First-principles data

At the r2SCAN with semicore states level, an O atom (bonded to 1 In and 2 Ga at 1.81 to 2.09 Å) in amorphous In-Ga-Zn oxide (In:Ga:Zn = 2:2:1) (defect-free, quenched sample 2) (remark: such values missed their lab check; a learned potential made the glass) shows a quadrupole coupling C_Q of ¹⁷O of 5.13 MHz.
According to PBE0-D3(BJ), the gas-phase reaction Rh(iPr-amd)(CO)2 + NH3 → Rh(NH2)(CO)2 + HiPr-amd (iPr-amd: N,N'-diisopropylacetamidinato) (remark: not checked against measurements; the saddle lies below the separated products; the barrier from the reactants' complex may be much higher) has an activation enthalpy at 298 K (one step, from separated reactants) of 0.9 kJ/mol and an activation entropy at 298 K and 1 bar (one step, from separated reactants) of -168 J/(mol K).
At the ωB97M-V//ωB97X-D3(BJ) level, the AlF<sub>2</sub>⁻ + Cl dissociation channel of isolated AlF<sub>2</sub>Cl⁻ (remark: not checked against measurements) shows a dissociation energy at 0 K of 3.95 eV.
At the r2SCAN level, an O atom (bonded to 4 Zn; 3.90 Å from the defect) at interstitial H (charge +1; as a hydroxyl; nearest metals Zn at 2.3 Å, Zn at 2.4 Å, Zn at 2.5 Å, Zn at 2.6 Å and In at 2.7 Å) in amorphous 1:1:4 indium-gallium-zinc oxide (remark: such values missed their lab check; a learned potential made the glass) shows a quadrupole coupling C_Q of ¹⁷O of 1.15 MHz and a field-gradient asymmetry η of 0.56.